| crystal | symmetry | theory | equilibrium crystal shape (ECS) elongation | ECS flatness | mean specific surface energy of the Wulff polyhedron [J/m2] | energy of formation for a particle 5 nanometres in size [eV atom⁻¹] | Wulff crystal sphericity |
|---|---|---|---|---|---|---|---|
| Sc3Zr2In3 | #71 | DFT-r2SCAN | 1.1 | 1.217 | 1.25 | -0.201 | 0.92 |